Simulation summary

| compound | space group | case | method | theoretical smallest direct gap [eV] |
|---|---|---|---|---|
| ordered Zr0.75Ti0.25O2 | I-42m, no. 121 | +2% (001) biaxial strain | DFT-HSE06 | 4.913 |